O3* → O2* + O* on Ru(0001) precovered with 5.9 Cl/nm² (1.02 nm² surface supercell) was studied in harmonic transition-state theory on rev-vdW-DF2 (remark: this method missed its lab check on clean surfaces' barriers; an adsorbed state may be short-lived; it may split as it lands; no saddle, as the path falls straight to the products), where its log10 of the forward rate constant in s⁻¹ (200 °C) equals 13.0, its log10 of the forward rate constant in s⁻¹ (300 °C) equals 13.0 and its log10 of the forward rate constant in s⁻¹ (400 °C) equals 12.9.
the reaction Ir(CH2CHCHCH2)(Cp)* → Ir(CH2CHCHCH)(Cp)* + H* on Ir(100) was studied in harmonic transition-state theory on rev-vdW-DF2 (remark: this method missed its lab check on barriers), where its log10 of the forward rate constant in s⁻¹ (200 °C) equals -0.8, its log10 of the forward rate constant in s⁻¹ (300 °C) equals 1.7, its log10 of the forward rate constant in s⁻¹ (400 °C) equals 3.4, its log10 of the backward rate constant in s⁻¹ (300 °C, per site at unit coverages) equals -31.3 and its log10 of the reaction probability per collision from the gas (300 °C) equals -2.5.
Ni(TMEDA)Cl2* + Al(C2H5)3* → Ni(TMEDA)Cl* + Al(C2H5)3Cl* on Al-terminated NiAl(100) (tmeda: tetramethylethylenediamine) was studied in harmonic transition-state theory on rev-vdW-DF2 (remark: this method missed its lab check on barriers; the barrier may be far too high, as the path may not begin at the reactant's lowest pose), where its log10 of the forward rate constant in s⁻¹ (200 °C, per site at unit coverages) equals 5.2, its log10 of the forward rate constant in s⁻¹ (300 °C, per site at unit coverages) equals 6.6, its log10 of the forward rate constant in s⁻¹ (400 °C, per site at unit coverages) equals 7.5 and its log10 of the backward rate constant in s⁻¹ (300 °C, per site at unit coverages) equals 4.8.
Within harmonic transition-state theory on rev-vdW-DF2, the reaction SiH3Cl* → SiH3* + Cl* on Ni/Si-terminated NiSi(111) precovered with 2.6 PF3 per nm² (1.16 nm² cell) (remark: this method missed its lab check on clean surfaces' barriers; an adsorbed state may be short-lived) is found to have a log10 of the forward rate constant in s⁻¹ (200 °C) of 5.9, a log10 of the forward rate constant in s⁻¹ (300 °C) of 6.9 and a log10 of the forward rate constant in s⁻¹ (400 °C) of 7.6.
the reaction RhH(CO)* → RhH* + CO* on Rh(111) was studied in harmonic transition-state theory on rev-vdW-DF2 (remark: this method missed its lab check on barriers; a ligand is bound by another atom than usual), where its log10 of the forward rate constant in s⁻¹ (200 °C) equals 10.5, its log10 of the forward rate constant in s⁻¹ (300 °C) equals 11.0 and its log10 of the forward rate constant in s⁻¹ (400 °C) equals 11.3.
CH2C(O)CHCCH(ads) → CH2C(O)CHCC(ads) + H(ads) on RuAl(110) with mixed Al/Ru termination was studied in harmonic transition-state theory on RPBE//rev-vdW-DF2, where its log10 of the forward rate constant in s⁻¹ (200 °C) equals 7.9, its log10 of the forward rate constant in s⁻¹ (300 °C) equals 8.8, its log10 of the forward rate constant in s⁻¹ (400 °C) equals 9.4 and its log10 of the backward rate constant in s⁻¹ (300 °C, per site at unit coverages) equals 7.4.
Within harmonic transition-state theory on RPBE//rev-vdW-DF2, the reaction Si3H8* → SiH3SiH2SiH2* + H* on Co/Si-terminated CoSi(100) precovered with 3.2 Me-amd per nm² (1.56 nm² cell, Me-amd: N,N'-dimethylacetamidinate) (remark: it may split as it lands; the layer has a lower arrangement that the search missed; the reactant is unbound in this method, so this means little) is found to have a log10 of the forward rate constant in s⁻¹ (200 °C) of 7.5, a log10 of the forward rate constant in s⁻¹ (300 °C) of 8.4 and a log10 of the forward rate constant in s⁻¹ (400 °C) of 9.1.
the reaction Hf(MeCp)2* → Hf(cyclo[C(CH2)CHCHCHCH])(MeCp)* + H* on Hf/N-terminated HfN(100) was studied in harmonic transition-state theory on RPBE//rev-vdW-DF2 (remark: the barrier may be too low, as DFT didn't follow the whole path), where its log10 of the forward rate constant in s⁻¹ (200 °C) equals 5.1, its log10 of the forward rate constant in s⁻¹ (300 °C) equals 6.4 and its log10 of the forward rate constant in s⁻¹ (400 °C) equals 7.4.
the reaction MoOBr3* → MoOBr2* + Br* on Si-terminated Mo5Si3(110) was studied in harmonic transition-state theory on RPBE//rev-vdW-DF2 (remark: the barrier may be too low, as DFT didn't follow the whole path), where its log10 of the forward rate constant in s⁻¹ (200 °C) equals 10.1, its log10 of the forward rate constant in s⁻¹ (300 °C) equals 10.6, its log10 of the forward rate constant in s⁻¹ (400 °C) equals 10.8 and its log10 of the backward rate constant in s⁻¹ (300 °C, per site at unit coverages) equals 4.5.
Within harmonic transition-state theory on RPBE//rev-vdW-DF2, the reaction MoF6* + BH2* → MoF5* + BH2F* on Mo(111) (remark: the path may rise further; only an estimate, as no saddle converged) is found to have a log10 of the forward rate constant in s⁻¹ (200 °C, per site at unit coverages) of 3.6, a log10 of the forward rate constant in s⁻¹ (300 °C, per site at unit coverages) of 4.9, a log10 of the forward rate constant in s⁻¹ (400 °C, per site at unit coverages) of 5.9 and a log10 of the backward rate constant in s⁻¹ (300 °C, per site at unit coverages) of 0.0.
the transfer of the cyclo[CCHCHCHCHCH] ligand from adsorbed Ti(cyclo[CCHCHCHCHCH])(C6H6) to the Si/Ti-terminated Ti5Si3(0001) surface to leave adsorbed Ti(C6H6) was studied in harmonic transition-state theory on RPBE//rev-vdW-DF2 (remark: the program warned about an electronic state; a much lower path may exist), where its log10 of the forward rate constant in s⁻¹ (200 °C) equals 1.3, its log10 of the forward rate constant in s⁻¹ (300 °C) equals 3.3, its log10 of the forward rate constant in s⁻¹ (400 °C) equals 4.8 and its log10 of the backward rate constant in s⁻¹ (300 °C, per site at unit coverages) equals 4.1.
the reaction Ni(acac)* → Ni(CH3C(O)CHC(CH2)O)* + H* on Si-terminated NiSi2(111) (acac: acetylacetonate) was studied in harmonic transition-state theory on r2SCAN+rVV10//rev-vdW-DF2 (remark: the same calculation in rev-vdW-DF2 missed its lab check on barriers; the barrier may be too low, as DFT didn't follow the whole path), where its log10 of the forward rate constant in s⁻¹ (200 °C) equals 7.0, its log10 of the forward rate constant in s⁻¹ (300 °C) equals 8.1, its log10 of the forward rate constant in s⁻¹ (400 °C) equals 8.8 and its log10 of the backward rate constant in s⁻¹ (300 °C, per site at unit coverages) equals 6.6.
Within harmonic transition-state theory on RPBE//rev-vdW-DF2, the elementary step Mo(NH3)Cl5* → Mo(NH2)Cl5* + H* on β-Mo2N(001) (Mo/N termination) (remark: the path may rise further; only an estimate, as no saddle converged) is found to have a log10 of the forward rate constant in s⁻¹ (200 °C) of 3.6, a log10 of the forward rate constant in s⁻¹ (300 °C) of 5.1, a log10 of the forward rate constant in s⁻¹ (400 °C) of 6.2 and a log10 of the backward rate constant in s⁻¹ (300 °C, per site at unit coverages) of 5.7.
the reaction Cu(P(CH3)3)(Cp)* → Cu(P(CH3)3)* + (Cp)* on Al-terminated θ-CuAl2(001) precovered with 15.9 Al per nm² (1.83 nm² surface supercell) was studied in harmonic transition-state theory on optB88-vdW//rev-vdW-DF2 (remark: the same calculation in rev-vdW-DF2 missed its lab check on clean surfaces' barriers; an adsorbed state may be short-lived; the saddle has no imaginary mode on a rigid slab; the saddle is mainly another motion than the bond's breaking; may be too fast, as any rise to the separated fragments isn't counted), where its log10 of the forward rate constant in s⁻¹ (200 °C) equals 10.4, its log10 of the forward rate constant in s⁻¹ (300 °C) equals 10.8 and its log10 of the forward rate constant in s⁻¹ (400 °C) equals 11.0.
the reaction SiHCl3* → SiHCl2* + Cl* on Si-terminated CoSi2(111) precovered with 2.7 Me-amd per nm² (1.49 nm² cell, Me-amd: N,N'-dimethylacetamidinate) was studied in harmonic transition-state theory on rev-vdW-DF2 (remark: this method missed its lab check on clean surfaces' barriers; the layer has a lower arrangement that the search missed; the barrier may be too low, as DFT didn't follow the whole path), where its log10 of the forward rate constant in s⁻¹ (200 °C) equals 5.4, its log10 of the forward rate constant in s⁻¹ (300 °C) equals 6.9, its log10 of the forward rate constant in s⁻¹ (400 °C) equals 7.9 and its log10 of the reaction probability per collision from the gas (300 °C, if the layer doesn't block it) equals -6.0.
Within harmonic transition-state theory on optB88-vdW//rev-vdW-DF2, MoO2Cl2* → MoO2Cl* + Cl* on H-precovered, Si-terminated tetragonal MoSi2(112) (7.3 H/nm²) (1.24 nm² surface supercell) (remark: the same calculation in rev-vdW-DF2 missed its lab check on clean surfaces' barriers; the surface itself rearranges; the layer rearranges into a higher form than its reference, and a lower one may exist; an adsorbed state may be short-lived; it may split as it lands; may be too fast, as any rise to the separated fragments isn't counted) is found to have a log10 of the forward rate constant in s⁻¹ (200 °C) of 10.6, a log10 of the forward rate constant in s⁻¹ (300 °C) of 11.0 and a log10 of the forward rate constant in s⁻¹ (400 °C) of 11.2.